Compound	Case	Functional	C-C bond length (min) [Å]	Maximum C–C bond length [Å]	r(C-F) [Å]	Height z (z = 0 at the top heavy atom of the adsorbate-free surface) [Å]
(-111)-oriented monoclinic ZrO2 after surface hydroxylation (4.5 × 10¹⁴ OH/cm² in bridging sites)	C atom (bonded to 2 C and F) of intact adsorbed hexafluorobutadiene, coverage 0.75 per nm²	r2SCAN+rVV10	1.33	1.44	1.39	1.6